beta-boron oxide in Cmc2₁, N substituting for O, site 8b at 0.21 0.13 0.35, in the growth that favours it most by r2SCAN with HSE06 band edges (remark: further charges may be stable) -> ΔEf(q = 0) with the Fermi energy at the VBM 2.06 eV, ΔEf(q = -1) with the Fermi energy at the VBM 5.26 eV